DFT results

Calculations on PbTiO2S (space group #38) (external pressure of 12 GPa) with CHGNet 0.3.0 (machine-learned potential) yield a mean atomic volume of 15 Å3/atom.